Calculated properties

hexagonal Zr$_3$Co$_3$Ge$_2$Si (P$\bar{6}$2m, No. 189) by LDA (remark: doubtful: it includes the strain energy of another functional's geometry) → energy of formation -0.82 eV/atom
trigonal Ga$_8$TeSe$_7$ (P3m1, No. 156) by vdW-DF-C09 (remark: doubtful: it includes the strain energy of another functional's geometry) → energy of formation -0.54 eV/atom
monoclinic SbGaPAs (Pm, No. 6) by PBE → energy of formation 0.01 eV/atom
trigonal Mo$_3$NbS$_4$Se$_4$ (P3m1, No. 156) by PBE (remark: doubtful: it includes the strain energy of another functional's geometry) → energy of formation -0.77 eV/atom
cubic Pd$_3$Ru (Pm$\bar{3}$m, No. 221) by SevenNet-l3i5 (machine-learned potential) → energy of formation 0.22 eV/atom
WSTe (P-6m2) by LDA (remark: doubtful: it includes the strain energy of another functional's geometry) → energy of formation -0.50 eV/atom
triclinic Bi$_2$Ti$_2$V$_2$O$_{11}$ (P1, No. 1) by PBE+U → energy of formation -2.60 eV/atom
InScAlAs3 (Imm2) by PET-OMAD-S (machine-learned potential) → energy of formation -0.45 eV/atom
monoclinic WMo$_6$CrN$_8$ (Pm, No. 6) by revPBE (remark: doubtful: it includes the strain energy of another functional's geometry) → energy of formation -0.20 eV/atom
cubic Y$_3$AlP$_4$ (Pm$\bar{3}$m, No. 221) by r²SCAN → energy of formation -1.35 eV/atom
Ho2Y3Fe5Al (Cmcm) by PBE → energy of formation -0.10 eV/atom
orthorhombic AlB$_3$As$_4$ (Imm2, No. 44) by r2SCAN+D3(BJ) → energy of formation 0.43 eV/atom
tetragonal Sr$_2$HfSnO$_6$ (P4/mmm, No. 123) by r²SCAN (remark: doubtful: it includes the strain energy of another functional's geometry) → energy of formation -3.11 eV/atom
trigonal GaAlAs$_2$ (P3m1, No. 156) by PBEsol → energy of formation -0.37 eV/atom
tetragonal Sr$_3$O$_2$Se (I4/mmm, No. 139) by PBEsol → energy of formation -2.28 eV/atom
SnSiO3 (Amm2) by PBEsol (remark: doubtful: it includes the strain energy of another functional's geometry) → energy of formation -1.26 eV/atom
hexagonal TiMoS$_4$ (P$\bar{6}$m2, No. 187) by PBE+D3(BJ) → energy of formation -1.13 eV/atom
tetragonal Fe$_2$Pt$_3$Ni$_3$ (P$\bar{4}$m2, No. 115) by r²SCAN (remark: doubtful: it includes the strain energy of another functional's geometry) → energy of formation -0.25 eV/atom
monoclinic SrCa$_3$Fe$_2$O$_6$ (Cm, No. 8) by PBE+U → energy of formation -2.63 eV/atom
tetragonal InTe (I4/mcm, No. 140) by revPBE (remark: doubtful: it includes the strain energy of another functional's geometry) → energy of formation -0.26 eV/atom; vs experimental value: formation enthalpy = -17.2 kcal/mol, or -0.373 eV/atom (298 K)
orthorhombic HfTiSi$_2$ (Cmmm, No. 65) by LDA → energy of formation -0.57 eV/atom
monoclinic In$_3$PAsSb (Cm, No. 8) by PET-MAD-S 1.6+D3(BJ) (machine-learned potential) → energy of formation -0.29 eV/atom
InGa4Sb5 (Cm) by PET-OMat-S (machine-learned potential) → energy of formation -0.13 eV/atom
monoclinic Cs$_2$Bi$_2$Cr$_2$O$_7$ (C2/m, No. 12) by PBE+U → energy of formation -1.77 eV/atom
Ga4TeSeS2 (P3m1) by PBE+D3(BJ) → energy of formation -0.54 eV/atom
trigonal NbAsBr (P3m1, No. 156) by rev-vdW-DF2 → energy of formation -0.48 eV/atom
tetragonal In$_3$O$_4$Cl (P4/mmm, No. 123) by PBE → energy of formation -1.19 eV/atom
Ti2V2Si3Pd (Pm) by r²SCAN (remark: doubtful: it includes the strain energy of another functional's geometry) → energy of formation -0.47 eV/atom
monoclinic TaS$_2$ (C2/m, No. 12) by PBE+D3(BJ) → energy of formation -1.15 eV/atom; vs experimental value: TaS2 (phase not stated): formation enthalpy = -354 kJ/mol, or -1.223 eV/atom (298.15 K)
triclinic Mg$_4$SiGe$_3$N$_8$ (P1, No. 1) by PBE → energy of formation -0.63 eV/atom
trigonal V$_6$PN$_2$ (P312, No. 149) by PW91 → energy of formation -0.69 eV/atom
monoclinic TaVP$_2$ (C2, No. 5) by PET-OMAD-S (machine-learned potential) → energy of formation -0.96 eV/atom